DFT results

[PBEsol ΔSCF on r²SCAN geometries] amorphous SiO2 between Ru(0001) electrodes with 1.1 more O per nm², Ru atom (bonded to 1 O at 1.93 Å and 9 Ru at 2.55 to 2.77 Å; bonded to the added O; 4.1 Å into the electrode from the electrode's other outer plane) at interstitial O (3.5 Å into the electrode from the electrode's outer plane) in a stack (remark: atoms' shifts narrowly missed their lab check; one small model of the interface): change in the same atom's Ru 3d binding energy on introducing the defect = 0.23 eV, initial-state contribution to the Ru 3d core-level shift relative to the same atom without the defect = 0.26 eV, final-state term of ΔEB(Ru 3d) relative to the same atom in the defect-free model = -0.03 eV